First-principles data

Cs2HfBr5I (I4mm) | SCAN (remark: doubtful: it includes the strain energy of another functional's geometry) | formation enthalpy: -2.0 eV/atom
MnRuGe (P6_3/mmc) | HSE06 (remark: doubtful: it includes the strain energy of another functional's geometry) | formation enthalpy: -0.2 eV/atom
Cr6InP (Pm-3) | r2SCAN+rVV10 | formation enthalpy: 0.2 eV/atom
Sr3PbO4 (Pm-3m) | MACE-MPA-0 (machine-learned potential) | formation enthalpy: -2.4 eV/atom
Sn3Ge4Si3 (Imm2) | GGA-PBEsol | formation enthalpy: 0.1 eV/atom
C9H7Sb3 (P-1) | LDA (remark: doubtful: it includes the strain energy of another functional's geometry) | formation enthalpy: 0.4 eV/atom
CoNiCu9Al (P3m1) | HSE06 (remark: doubtful: it includes the strain energy of another functional's geometry) | formation enthalpy: 0.0 eV/atom
Mg4Sn3GeAs8 (P1) | PET-MAD-S 1.6 (machine-learned potential) | formation enthalpy: -0.4 eV/atom
Zr6NiGa2 (P-62m) | r²SCAN | formation enthalpy: -0.5 eV/atom
CdMg4S2Se3 (I-4m2) | GGA-PBEsol | formation enthalpy: -1.2 eV/atom
ZrTaSTe3 (P3m1) | SCAN+rVV10 | formation enthalpy: -0.8 eV/atom
SnVMoS6 (P3m1) | rev-vdW-DF2 | formation enthalpy: -0.7 eV/atom